DFT results

We ran r2SCAN+rVV10 on Cs2Hg2TeS2 [Amm2, #38] and found that its net moment is 0.0 μB per atom. When LiBe4P3 [I4mm] is calculated with r2SCAN, the net moment is 0.0 μB per atom. We ran r2SCAN on ordered W0.8Mo0.2 [I4/m, #87] and found that its net moment is 0.0 μB per atom. When CoTa2S6 [R-3m] is calculated with r2SCAN+rVV10 (remark: the magnetic order is undecided), the net moment is 0.0 μB per atom. We ran r2SCAN+U on NaAgNi3O8 [R-3m, #166] and found that its net moment is 0.0 μB per atom. When Fe4N [Cmce, #64] is calculated with r2SCAN, the net moment is 2.2 μB per atom. In the lab, Fe4N (γ', Pm-3m) shows a saturation moment per atom of 1.8 μB (0 K). We ran r2SCAN+rVV10 on KMgAlIrO6 [P312, #149] (remark: the magnetic order is undecided) and found that its net moment is 0.0 μB per atom. When HfO(NO3)2 [Pnma, #62] is calculated with r2SCAN+rVV10, the net moment is 0.0 μB per atom. We ran r2SCAN on TiWN2 [P-6m2] and found that its net moment is 0.0 μB per atom. When FeGa2Ti6O6 [C2/m, #12] is calculated with r2SCAN, the net moment is 0.0 μB per atom. We ran r2SCAN on Nb3N [Pnma, #62] and found that its net moment is 0.0 μB per atom. When Bi2CuAlS5 [P21/m, #11] is calculated with r2SCAN+rVV10, the net moment is 0.0 μB per atom. When Cu4CrSe5 [R3m, #160] is calculated with r2SCAN+rVV10 (remark: the magnetic order is undecided), the net moment is 0.3 μB per atom. We ran r2SCAN on YScMnNiIr [Pmn21, #31] and found that its net moment is 0.0 μB per atom. We ran r2SCAN+rVV10 on TiMoO4F2 [Pm, #6] and found that its net moment is 0.0 μB per atom. We ran r2SCAN+rVV10 on sulvanite Cu3NbTe4 [P-43m] and found that its net moment is 0.0 μB per atom. When BaIr2O5 [R-3m, #166] is calculated with r2SCAN, the net moment is 0.0 μB per atom. We ran r2SCAN+rVV10 on Y2Zn2Se5 [Cm, #8] and found that its net moment is 0.0 μB per atom. We ran r2SCAN on Ba2O(O2) [P4/nmm, #129] and found that its net moment is 0.0 μB per atom. We ran r2SCAN on Ba5Pb2Te4 [R-3m] and found that its net moment is 0.0 μB per atom. When CuNbO3 [R3c, #161] is calculated with r2SCAN+U+rVV10, the net moment is 0.0 μB per atom. When MnIr6AlB [F-43m, #216] is calculated with r2SCAN, the net moment is 0.0 μB per atom. We ran r2SCAN on MoSi2-type TaNi2 and found that its net moment is 0.0 μB per atom. We ran r2SCAN on Nb2Cu2B [P4/mbm] and found that its net moment is 0.0 μB per atom. When Hf3SiO8 [I-42m] is calculated with r2SCAN, the net moment is 0.0 μB per atom. We ran r2SCAN on Sr2Al2O5 [P-3m1, #164] and found that its net moment is 0.0 μB per atom. We ran r2SCAN on Cu2RuO4 [P41, #76] and found that its net moment is 0.0 μB per atom. When TcMn6Os [Amm2, #38] is calculated with r2SCAN, the net moment is 0.8 μB per atom. When ordered MnTe0.5Se0.5 [P-6m2, #187] is calculated with r2SCAN, the net moment is 0.0 μB per atom. We ran r2SCAN+rVV10 on Ca5P3 [C2/m] (remark: the magnetic order is undecided) and found that its net moment is 0.1 μB per atom. We ran r2SCAN+rVV10 on PdGaS3 [P2/m, #10] and found that its net moment is 0.0 μB per atom. We ran r2SCAN on NaHgAs [P4/nmm, #129] and found that its net moment is 0.0 μB per atom.